We ran r²SCAN on LaBi3Ge3Se3S9 [No. 9] and found that its density is 5.21 g/cm³, its energy above competing phases is 41 meV/atom and its cohesive energy is 3.64 eV/atom.
We ran r²SCAN on MgZnO2 [No. 166] and found that its density is 5.31 g/cm³, its energy above competing phases is 50 meV/atom and its cohesive energy is 4.47 eV/atom.